Calculated properties

the reaction MoH2Cp2* → MoH2(cyclo[CCHCHCHCH])(Cp)* + H* on Mo(110) precovered with 11.4 NH per nm², 1.75 nm² cell
functional: optB88-vdW//rev-vdW-DF2
remark: the same calculation in rev-vdW-DF2 missed its lab check on clean surfaces' barriers; the layer rearranges into a higher form than its reference, and a lower one may exist; the barrier may be too low, as DFT didn't follow the whole path; it binds differently on the clean surface
TS energy shift, covered minus clean surface, gas-referenced: 4.13 eV

the reaction Ru(tmm)(CO)3* → Ru(tmm)(CO)2* + CO* on Ru(0001) precovered with 7.5 NH per nm², 1.59 nm² cell, tmm: trimethylenemethane
functional: optB88-vdW//rev-vdW-DF2
remark: the same calculation in rev-vdW-DF2 missed its lab check on clean surfaces' barriers; the barrier may be too high, as the path starts above the reactants' lowest state; an earlier saddle may be higher; the clean surface's value is doubtful
TS energy shift, covered minus clean surface, gas-referenced: 1.08 eV

the reaction HCOOH* → HCOO* + H* on Rh(111) precovered with 1.9 (Cp) per nm², 1.57 nm² cell
functional: optB88-vdW//rev-vdW-DF2
remark: the same calculation in rev-vdW-DF2 missed its lab check on clean surfaces' barriers; the clean surface's cell may differ in width
TS energy shift, covered minus clean surface, gas-referenced: -0.14 eV

the reaction HCHO* → HCO* + H* on Ir(111) precovered with 1.9 (MeCp) per nm², 1.61 nm² cell
functional: rev-vdW-DF2
remark: this method missed its lab check on clean surfaces' barriers; the saddle is mainly another motion than the bond's breaking; the clean surface's cell may differ in width; the clean surface's value is doubtful
TS energy shift, covered minus clean surface, gas-referenced: 0.04 eV